Calculated properties

| Formula | Symmetry | Functional | Remark | E_mix (ref. Fe3Pt2Ni2 and Fe3Pd2Ni2, both C2/m) [meV per atom] |
|---|---|---|---|---|
| Fe6Ni4Pd3Pt | P1 | HSE03 | doubtful: it includes the strain energy of another functional's geometry | -8.98 |